Calculated properties

m-HfO2, Mg_{Hf}–S_{O} complex, charge -1, spin 1/2, on the O site with 3 Hf at a mean 2.08 Å, about C1 symmetry, nucleus: Hf with 7 O at 2.05 to 2.27 Å and 1 S at 2.88 Å, 2.88 Å from the atom with the most spin
functional: HSE06 hybrid DFT
remark: this charge is never the stable one; the isotropic part lacks core polarization
principal ¹⁷⁷Hf hyperfine value (smallest in size): -11.5 MHz
principal ¹⁷⁷Hf hyperfine value (middle in size): -12.4 MHz
principal ¹⁷⁷Hf hyperfine value (largest in size): -12.5 MHz